First-principles data

SnH2·NH3·H2O (space group P21)
functional: r²SCAN+rVV10
total magnetic moment per atom: 0.00 Bohr magnetons per atom

Rh2YLu (space group Fm-3m)
functional: r2SCAN meta-GGA
total magnetic moment per atom: 0.00 Bohr magnetons per atom

InTi3B (space group Pm-3m)
functional: DFT (PBEsol)
total magnetic moment per atom: 0.00 Bohr magnetons per atom

Al2VO4(PO4) (space group P-4)
functional: r2SCAN meta-GGA
total magnetic moment per atom: 0.00 Bohr magnetons per atom

ZnAuC3N3 (space group Ima2)
functional: r2SCAN meta-GGA
total magnetic moment per atom: 0.00 Bohr magnetons per atom

ordered TaO2I0.5Cl0.5 (space group Amm2)
functional: r²SCAN+rVV10
total magnetic moment per atom: 0.00 Bohr magnetons per atom

Li3Pt3BeB (space group P-6)
functional: r2SCAN meta-GGA
total magnetic moment per atom: 0.00 Bohr magnetons per atom

CuLuO2 (space group R-3m)
functional: r2SCAN meta-GGA
total magnetic moment per atom: 0.00 Bohr magnetons per atom

NaLi2PS4 (space group Pna21)
functional: r2SCAN meta-GGA
total magnetic moment per atom: 0.00 Bohr magnetons per atom

Nb3YLa2O12 (space group C2/c)
functional: r2SCAN meta-GGA
total magnetic moment per atom: 0.00 Bohr magnetons per atom

Cd2Mg6Sr (space group P4/mmm)
functional: r2SCAN meta-GGA
total magnetic moment per atom: 0.00 Bohr magnetons per atom

TaSeS (space group P3m1)
functional: vdW-DF3-opt2
total magnetic moment per atom: 0.00 Bohr magnetons per atom

Cu4SI2 (space group C2)
functional: r²SCAN+D4
total magnetic moment per atom: 0.00 Bohr magnetons per atom

ZnBaS2 (space group Cmc21)
functional: r²SCAN+rVV10
total magnetic moment per atom: 0.00 Bohr magnetons per atom

Zr6Rb12AsF33 (space group P1)
functional: r2SCAN meta-GGA
total magnetic moment per atom: 0.00 Bohr magnetons per atom

Cu3RbBr4 (space group R32)
functional: r²SCAN+rVV10
total magnetic moment per atom: 0.00 Bohr magnetons per atom

AgI (space group F-43m)
functional: r²SCAN+rVV10
total magnetic moment per atom: 0.00 Bohr magnetons per atom

pyrochlore Y2Ge2O7
functional: r2SCAN meta-GGA
total magnetic moment per atom: 0.00 Bohr magnetons per atom

MgThAs2 (space group R-3m)
functional: r2SCAN meta-GGA
total magnetic moment per atom: 0.00 Bohr magnetons per atom

WSI4 (space group I4)
functional: r²SCAN+rVV10
total magnetic moment per atom: 0.00 Bohr magnetons per atom

Mo2Si3As (space group P4mm)
functional: r2SCAN meta-GGA
total magnetic moment per atom: 0.00 Bohr magnetons per atom

PbPtY (space group P-62m)
functional: r2SCAN meta-GGA
total magnetic moment per atom: 0.00 Bohr magnetons per atom

Pb3Hg (space group Pm-3m)
functional: r2SCAN meta-GGA
total magnetic moment per atom: 0.00 Bohr magnetons per atom

CH3Cl (space group Cmc21)
functional: r²SCAN+D4
total magnetic moment per atom: 0.00 Bohr magnetons per atom

BeCuLi4Ge2 (space group P-6m2)
functional: r2SCAN meta-GGA
total magnetic moment per atom: 0.00 Bohr magnetons per atom

La2Rh3Ga (space group R-3m)
functional: r2SCAN meta-GGA
total magnetic moment per atom: 0.00 Bohr magnetons per atom

CdCl2 (space group Pnnm)
functional: r²SCAN+rVV10
total magnetic moment per atom: 0.00 Bohr magnetons per atom

Pd2MgY (space group Fm-3m)
functional: r2SCAN meta-GGA
total magnetic moment per atom: 0.00 Bohr magnetons per atom

AlNa3F6 (space group P-31c)
functional: r²SCAN+rVV10
total magnetic moment per atom: 0.00 Bohr magnetons per atom

TaSi2 (space group I4/mmm)
functional: r2SCAN meta-GGA
total magnetic moment per atom: 0.00 Bohr magnetons per atom

ZrTa2Tc2Os (space group P4mm)
functional: r2SCAN meta-GGA
total magnetic moment per atom: 0.00 Bohr magnetons per atom

PbPtLa (space group P-62m)
functional: r2SCAN meta-GGA
total magnetic moment per atom: 0.00 Bohr magnetons per atom